Calculated properties

* Ca2PbI6 (space group P-31m), neutral Pb-on-Ca antisite, 27-atom cell: DD-r2SCANH computed widest DOS gap near the Fermi level EF 4.651 eV, computed HOMO-LUMO energy gap ΔEHL 4.651 eV
* InBi (indium bismuthide) (space group No. 187): MACE-MPA-0 (machine-learned potential) formation energy per atom 0.05 eV atom⁻¹
* ZnS (zinc sulphide) (space group No. 156), Se at the Zn position (site 1 of 8), 1 in 24: r2SCAN+rVV10 computed widest DOS gap near the Fermi level EF 1.518 eV, computed HOMO-LUMO energy gap ΔEHL 1.518 eV [expt.: undoped ZnS (phase not stated): band gap 3.6 eV (300 K)]
* Fe4ZnGa (space group C2/m), (110) surface, 14.0 Å film: HSE WF 3.71 eV
* C7NH3S (space group No. 1): DD-RSH-CAM (remark: doubtful: this method may have relaxed the cell to another structure than the given one) computed VBM–CBM gap 2.57 eV
* CrGaB2O6 (space group No. 148), Si at the B position, 1 in 8: r²SCAN lattice parameter a 4.622 Å, unit-cell parameter c 14.35 Å, avg. dopant–NN distance (3 neighbors) 1.652 Å, volume change per atom 2.377 %
* MnSn (10-10) surface (space group No. 191), 16.9 Å film: HSE (remark: doubtful) WF 4.25 eV
* Mg2Pt4AlSi3 (space group No. 115), neutral Pt on the Si site (8-fold site), 40-atom cell: GGA-PBEsol average DOS within approximately ±0.4 eV of the Fermi level 0.348 states/eV per atom
* TiRh2Sn (space group No. 139), neutral Sn on the Ti site, 32-atom cell: HSE (remark: doubtful: the average over energy may be far from the value at the Fermi level itself, and can even change the other way) average DOS within approximately ±0.4 eV of the Fermi level 0.279 states/eV per atom
* Fe2CoGe (space group No. 216): r²SCAN V/N 11.5 Å³/atom
* MgCd2Se2Te (11-20) surface (space group No. 156), 4.4 Å film: rMS-RPBEl (remark: doubtful: it includes the strain energy of another functional's geometry) surface energy 0.17 J/m2
* WMoRuIr (space group Pmmm), In substituting for Ru, 1 in 8: r²SCAN average DOS within approximately ±0.4 eV of the Fermi level 0.645 states/eV per atom